DFT results

Task: estimate the DFT (r2SCAN) result for the (010) surface of PtBi2 (space group Pnnm) (10.2 Å film).
Answer: specific surface energy 0.68 J m⁻²

Task: estimate the PET-MAD-S 1.6 (machine-learned potential) result for a (112̄0) slab of LaYS₂ (space group #166) (7.9 Å film).
Answer: specific surface energy 1.19 J m⁻²

Task: estimate the LDA+U result for a (100) slab of RbCuO₂ (space group #63) (12.1 Å film) (remark: doubtful: it includes the strain energy of another functional's geometry).
Answer: specific surface energy 0.28 J m⁻²

Q: What does SevenNet-l3i5 (machine-learned potential) give for a (112̄0) slab of NbCrGaC (space group #186) (4.5 Å film)?
A: The specific surface energy is 2.09 J m⁻².

Q: What does mBEEF give for a (112̄0) slab of CaYPd₄Al₂ (space group #187) (8.6 Å film) (remark: doubtful: it includes the strain energy of another functional's geometry)?
A: The specific surface energy is 1.24 J m⁻².

Task: estimate the PET-OMat-S (machine-learned potential) result for a (112̄0) slab of ordered Mg₀.₅Cd₀.₅Te (space group #160) (9.2 Å film).
Answer: specific surface energy 0.24 J m⁻²

Task: estimate the PET-OMat-S (machine-learned potential) result for a (100) slab of Ba₂Bi (space group #139) (7.8 Å film).
Answer: specific surface energy 0.32 J m⁻²

Task: estimate the EAM (force field) result for the (100) surface of Co3Pt4Ni (space group I4/mmm) (9.4 Å film).
Answer: specific surface energy 2.54 J m⁻²

Task: estimate the WC result for a (100) slab of In₂TeS₄ (space group #87) (14.5 Å film) (remark: doubtful: it includes the strain energy of another functional's geometry).
Answer: specific surface energy 0.33 J m⁻²

Task: estimate the MACE-MPA-0 (machine-learned potential) result for the (110) surface of Fe2AgAl3 (space group P4/mmm) (8.1 Å film).
Answer: specific surface energy 1.51 J m⁻²

Task: estimate the HISS result for a (100) slab of Pt₂ZnGa₂ (space group #127) (10.4 Å film) (remark: doubtful: it includes the strain energy of another functional's geometry).
Answer: specific surface energy 1.75 J m⁻²

Task: estimate the DFT (PBEsol) result for a (112̄0) slab of Ta₄C₂N (space group #166) (4.7 Å film).
Answer: specific surface energy 3.32 J m⁻²

Q: What does DFT (PBEsol) give for a (010) slab of SrPtZn (space group #62) (6.7 Å film)?
A: The specific surface energy is 0.96 J m⁻².

Q: What does DFT (r2SCAN) give for the (10-11) surface of BaMg2P2O8 (space group P-3) (4.0 Å film)?
A: The specific surface energy is 0.54 J m⁻².

Q: What does r2SCAN+SOC give for a (100) slab of ordered Ta₀.₈₇₅Nb₀.₁₂₅ (space group #139) (11.6 Å film) (remark: doubtful: it includes the strain energy of another functional's geometry)?
A: The specific surface energy is 2.54 J m⁻².

Q: What does PET-OMat-S (machine-learned potential) give for the (11-20) surface of CrMoCN (space group P3m1) (8.3 Å film)?
A: The specific surface energy is 2.07 J m⁻².

Task: estimate the r2SCAN+rVV10 result for a (100) slab of TaRh (space group #51) (6.8 Å film) (remark: doubtful: it includes the strain energy of another functional's geometry).
Answer: specific surface energy 2.82 J m⁻²

Q: What does DFT (r2SCAN) give for the (001) surface of Mn (space group Cmcm) (13.1 Å film) (remark: doubtful)?
A: The specific surface energy is 3.33 J m⁻².

Task: estimate the optPBE-vdW result for a (010) slab of PdAuAg₄ (space group #12) (8.1 Å film) (remark: doubtful: it includes the strain energy of another functional's geometry).
Answer: specific surface energy 1.08 J m⁻²

Task: estimate the DFT (PBEsol) result for the (001) surface of Pd3AuZn (space group C2/c) (6.8 Å film).
Answer: specific surface energy 1.42 J m⁻²

Task: estimate the PET-OMat-S (machine-learned potential) result for a (100) slab of LaAuGaAl₂ (space group #44) (6.5 Å film).
Answer: specific surface energy 1.02 J m⁻²

Q: What does BEEF-vdW give for the (010) surface of Nb2W2Mo (space group Fmm2) (9.0 Å film) (remark: doubtful: it includes the strain energy of another functional's geometry)?
A: The specific surface energy is 2.84 J m⁻².

Q: What does DFT (PBEsol) give for a (110) slab of Ta₂NbRu (space group #225) (9.0 Å film)?
A: The specific surface energy is 2.81 J m⁻².

Q: What does HSEsol give for the (11-20) surface of RuNi (space group P3m1) (5.2 Å film) (remark: doubtful: it includes the strain energy of another functional's geometry)?
A: The specific surface energy is 2.34 J m⁻².